When Ni<sub>5</sub>Pd<sub>4</sub> [C2/m] is calculated with DFT (r2SCAN), the theoretical electronic band gap is 0.0 eV.